Compound & System & Method & Remark & dTS(B–O) of the bond formed in the reaction [Å] & dTS(B–H) of the bond cleaved in the reaction [Å] & Lower bound on the saddle-point imaginary frequency [cm⁻¹] \\
\hline
amorphous Al2O3 with 7.2 OH per nm² & reaction B2H6 → B2H6* (in which its B-H bond parts), 1.11 nm² cell & r²SCAN+rVV10 & one patch of a glass that a learned potential made; the slab has a lower form & 1.98 & 1.57 & 290 \\